With r²SCAN, we obtain for Pd5Au2In [I4/mmm] a Pd 4d orbital occupancy per atom of 9.4, a Pd 4d-band center vs. E_F (occupied states) of -2.28 eV, an Au 5d orbital occupancy per atom of 9.7, an Au 5d-band center vs. E_F (occupied states) of -4.02 eV, an In 5s orbital occupancy per atom of 1.1 and an In 5s-band center vs. E_F (occupied states) of -6.14 eV. With r²SCAN+rVV10, we obtain for ZnCdCsCl5 [#15] a Cs 5p orbital occupancy per atom of 6.0, an occupied Cs 5p band center relative to the valence band maximum of -5.54 eV, a Cd 4d orbital occupancy per atom of 10, an occupied Cd 4d band center relative to the valence band maximum of -6.48 eV, a Zn 3d orbital occupancy per atom of 10 and an occupied Zn 3d band center relative to the valence band maximum of -4.72 eV. Calculations on Y5Ir2Ge [I4/mcm] with r²SCAN yield a Ge 4p orbital occupancy per atom of 3.3 and a Ge 4p-band center vs. E_F (occupied states) of -2.07 eV. Calculations on LaB12H12 [#159] with r²SCAN yield a H 1s orbital occupancy per atom of 0.9 and an occupied H 1s band center relative to the valence band maximum of -7.93 eV. With r²SCAN+U, we obtain for MnSb4O12 [#1] an O 2p orbital occupancy per atom of 5.0 and an occupied O 2p band center relative to the valence band maximum of -2.80 eV. With r²SCAN+rVV10, we obtain for ordered Hg0.75Cd0.25S [#121] a Hg 5d orbital occupancy per atom of 10, an occupied Hg 5d band center relative to the valence band maximum of -6.38 eV, a Cd 4d orbital occupancy per atom of 10, an occupied Cd 4d band center relative to the valence band maximum of -8.00 eV, a S 3p orbital occupancy per atom of 5.1 and an occupied S 3p band center relative to the valence band maximum of -2.59 eV. Calculations on ZnGdRbSe3 [#63] with r²SCAN+rVV10 yield a Rb 4p orbital occupancy per atom of 6.0, an occupied Rb 4p band center relative to the valence band maximum of -10.36 eV, a Gd 5d orbital occupancy per atom of 1.9, a Gd 4f orbital occupancy per atom of 7.1, an occupied Gd 4f band center relative to the valence band maximum of -4.34 eV and a Zn 3d orbital occupancy per atom of 10. With r²SCAN+U, we obtain for Cu2V3P6TeO24 [#1] an O 2p orbital occupancy per atom of 5.0, an occupied O 2p band center relative to the valence band maximum of -4.57 eV, a Te 5s orbital occupancy per atom of 1.6, an occupied Te 5s band center relative to the valence band maximum of -10.04 eV, a Te 5p orbital occupancy per atom of 1.7 and an occupied Te 5p band center relative to the valence band maximum of -7.13 eV.